Computed values

| formula | symmetry | case | functional | remark | result |
|---|---|---|---|---|---|
| Mn6Ge2P | P-62m | (10-10)-oriented surface, 10.9 Å film | GGA-PBEsol | - | net magnetic moment μ 1.32 μB/atom |
| CuPtO2 | R-3m | - | GGA-PBEsol | - | average volume per atom 10.9 Å^3/atom |
| GaCo7 | Fm-3m | germanium-for-gallium substitution (Ge_Ga), 1 in 4 | r²SCAN | - | density of states within about 0.4 eV of the Fermi energy 0.769 states/eV per atom; spin polarization near E_F -61.82 %; largest single-site spin moment (m_max) 1.904 μ_B |
| RuPu | Pm-3m | (110)-oriented surface, 11.7 Å film | r²SCAN | doubtful: it includes the strain energy of another functional's geometry | surface formation energy 1.28 J m-2 |